HSE06-D3(BJ)//r2SCAN+rVV10 predicts that the reaction O-H* + RuO4 → O-RuO3(OH)* on HfO₂(-111) (monoclinic, hydroxylated, terminal OH 2.3/nm², bridging OH 2.3/nm²) (lateral cell area: 1.31 nm²) (remark: r2SCAN+rVV10 missed its lab check on barriers; a lower path may exist; the reference surface relaxed to a lower form; the surface rearranged as it relaxed) has a transition-state energy relative to the separated reactants of 0.02 eV.